DFT results

1. adsorbed Ir cluster of size n = 3 on Cu(111), most stable structure that is 3D or stands on the surface: r²SCAN+rVV10 minimum Ir-Ir interatomic distance in the cluster 2.37 Å, minimum distance to surface Cu atoms 2.40 Å, Bader charge transfer from the cluster to the support (positive when the cluster loses electrons) -0.51 e, m_s of the cluster (Hirshfeld, net) 2.2 μB, cluster–support adhesion energy, E_adh (gas-phase cluster fixed in the adsorbed geometry as reference, positive for binding) 6.42 eV